First-principles data

When ScRh3Ge2 (space group P63/mmc, no. 194) is calculated with r2SCAN, the NN Rh–Ge separation is 2.47 angstrom and the NN Sc–Rh separation is 2.86 angstrom.
When AgCuPdF6 (space group P42nm) is calculated with r2SCAN+U, the NN Cu–F separation is 1.90 angstrom, the NN Pd–F separation is 2.02 angstrom and the NN Ag–F separation is 2.15 angstrom.
We ran r2SCAN on Cs2WO4 (space group C2/m, no. 12) and found that its NN W–O separation is 1.78 angstrom and its NN Cs–O separation is 3.01 angstrom.
When Rb3AlF7 (space group P4/mbm, no. 127) is calculated with r2SCAN, the NN Al–F separation is 1.79 angstrom and the NN Rb–F separation is 2.80 angstrom.
When Ti2Mn3Al (space group P63/mmc, no. 194) is calculated with r2SCAN, the closest Mn–Mn contact distance is 2.41 angstrom, the NN Mn–Al separation is 2.52 angstrom and the NN Ti–Mn separation is 2.90 angstrom.
We ran r2SCAN on TiPdAl5 (space group P4/mmm, no. 123) and found that its NN Pd–Al separation is 2.52 angstrom, its closest Al–Al contact distance is 2.79 angstrom and its NN Ti–Al separation is 2.79 angstrom.
We ran r2SCAN+rVV10 on C5H9N3S (space group P-1, no. 2) and found that its NN H–N separation is 1.01 angstrom, its NN C–H separation is 1.09 angstrom, its NN C–N separation is 1.29 angstrom and its NN C–S separation is 1.70 angstrom.
We ran r2SCAN on Ni2RhGe (space group Fmmm, no. 69) and found that its NN Ni–Ge separation is 2.41 angstrom, its NN Rh–Ge separation is 2.48 angstrom and its closest Ni–Ni contact distance is 2.53 angstrom.
We ran r2SCAN+U+rVV10 on C6H20CuNiO16 (space group P-1, no. 2) and found that its NN H–O separation is 0.98 angstrom, its NN H–C separation is 1.09 angstrom, its NN C–O separation is 1.25 angstrom, its NN Cu–O separation is 1.94 angstrom and its NN Ni–O separation is 2.04 angstrom.
We ran r2SCAN on Ca3Ni2Pd6Pt (space group R-3m, no. 166) and found that its NN Ni–Pd separation is 2.52 angstrom, its NN Pd–Pt separation is 2.72 angstrom, its NN Ca–Ni separation is 3.09 angstrom and its NN Ca–Pd separation is 3.10 angstrom.
When Ba3ScBi3 (space group Cmce, no. 64) is calculated with r2SCAN+rVV10, the NN Sc–Bi separation is 2.86 angstrom and the NN Ba–Bi separation is 3.48 angstrom.
We ran r2SCAN on YTi2Pt2In3 (space group Amm2, no. 38) and found that its NN Ti–Pt separation is 2.69 angstrom, its NN Pt–In separation is 2.77 angstrom, its NN Y–Pt separation is 2.89 angstrom and its closest In–In contact distance is 2.94 angstrom.
We ran r2SCAN on ErNi2P2 (space group I4/mmm, no. 139) and found that its NN Ni–P separation is 2.25 angstrom and its NN Er–P separation is 2.94 angstrom.
When SrAg2GaGe (space group I4mm, no. 107) is calculated with r2SCAN, the NN Ga–Ge separation is 2.48 angstrom, the NN Ag–Ga separation is 2.66 angstrom and the NN Sr–Ge separation is 3.42 angstrom.
We ran r2SCAN on Sr5In9 (space group R-3m, no. 166) and found that its closest In–In contact distance is 3.01 angstrom and its NN Sr–In separation is 3.29 angstrom.
When K3PuBr6 (space group R-3) is calculated with r2SCAN+U, the NN Pu–Br separation is 2.89 angstrom and the NN K–Br separation is 3.27 angstrom.
We ran r2SCAN on Ti4InC3 (space group P63/mmc) and found that its NN Ti–C separation is 2.07 angstrom and its NN Ti–In separation is 3.03 angstrom.
When Ac4SbBr5 (space group C2/m) is calculated with r2SCAN+rVV10, the NN Ac–Br separation is 3.13 angstrom and the NN Ac–Sb separation is 3.18 angstrom.
We ran r2SCAN on V14MoIr (space group P4/mmm, no. 123) and found that its closest V–V contact distance is 2.58 angstrom, its NN V–Ir separation is 2.60 angstrom and its NN V–Mo separation is 2.60 angstrom.
When GaNpO4(OH)2 (space group P-1) is calculated with r2SCAN, the NN O–H separation is 0.97 angstrom, the NN Np–O separation is 1.89 angstrom and the NN Ga–O separation is 1.90 angstrom.
We ran r2SCAN on Fe2Zn3 (space group I4/mmm, no. 139) and found that its closest Fe–Fe contact distance is 2.57 angstrom and its closest Zn–Zn contact distance is 2.57 angstrom.
When ordered NiTeBr0.5Cl0.5 (space group Pmm2, no. 25) is calculated with r2SCAN+rVV10, the NN Ni–Cl separation is 2.31 angstrom, the NN Ni–Br separation is 2.40 angstrom and the NN Ni–Te separation is 2.50 angstrom.
We ran r2SCAN+U+rVV10 on KSrCoBr5 (space group C2/c, no. 15) and found that its NN Co–Br separation is 2.42 angstrom, its NN Sr–Br separation is 2.91 angstrom and its NN K–Br separation is 3.17 angstrom.
We ran r2SCAN on ScFeCoP2 (space group I-4m2, no. 119) and found that its NN Co–P separation is 2.18 angstrom, its NN Fe–P separation is 2.18 angstrom and its NN Sc–P separation is 2.84 angstrom.
When Na4SnSi2Se6 (space group C2, no. 5) is calculated with r2SCAN, the NN Si–Se separation is 2.28 angstrom, the NN Na–Se separation is 2.96 angstrom and the NN Sn–Se separation is 3.03 angstrom.
We ran r2SCAN on Sc4Ru2RhSn (space group R-3m, no. 166) and found that its NN Sc–Rh separation is 2.69 angstrom, its NN Sc–Ru separation is 2.77 angstrom and its NN Sc–Sn separation is 2.90 angstrom.
We ran r2SCAN on ScZrMn17 (space group P1, no. 1) and found that its closest Mn–Mn contact distance is 2.46 angstrom, its NN Zr–Mn separation is 3.01 angstrom and its NN Sc–Mn separation is 3.02 angstrom.
When MnPd5Zn6 (space group Immm, no. 71) is calculated with r2SCAN, the NN Pd–Zn separation is 2.59 angstrom and the NN Mn–Zn separation is 2.72 angstrom.
When GdCu (space group Pm-3m) is calculated with r2SCAN, the NN Gd–Cu separation is 3.02 angstrom.
We ran r2SCAN on Ba3Zn2Ge3 (space group Cmcm, no. 63) and found that its NN Zn–Ge separation is 2.64 angstrom, its closest Ge–Ge contact distance is 2.65 angstrom, its NN Ba–Zn separation is 3.28 angstrom and its NN Ba–Ge separation is 3.29 angstrom.
We ran r2SCAN on Cu2AgIn (space group Imm2, no. 44) and found that its closest Cu–Cu contact distance is 2.52 angstrom, its NN Cu–In separation is 2.73 angstrom and its NN Cu–Ag separation is 2.74 angstrom.
When SrRhGeH (space group P4/nmm, no. 129) is calculated with r2SCAN, the NN Rh–Ge separation is 2.44 angstrom and the NN Sr–H separation is 2.46 angstrom.